First-principles data

| formula | case | theory | remark | d<sub>min</sub>(O–O) [Å] | d<sub>max</sub>(O–O) [Å] | height relative to the topmost heavy atom of the surface before adsorption [Å] |
|---|---|---|---|---|---|---|
| low-cristobalite SiO<sub>2</sub> (101) facet terminated by single silanols at 4.9/nm² | O atom (in C4H13N2O3Si; bonded to 2 O) of the adsorbed product of the step O-SiH(NMe2)2* + O3 → O-SiH(NMe2)(NMeCH2-OOOH)* (earlier: SiH(NMe2)3 binds at O-H and loses NMe2 as HNMe2), coverage 0.61 per nm² | r2SCAN+rVV10 | the product may have lower forms | 1.43 | 1.45 | 2.1 |
| hydroxylated anatase TiO<sub>2</sub>(001) slab with 4.7 terminally bound OH per nm² of surface | O atom (bonded to 2 O) of intact adsorbed O3, coverage 0.78 per nm² | r2SCAN+rVV10 | the real surface's full reconstruction is left out | 1.26 | 1.27 | 1.4 |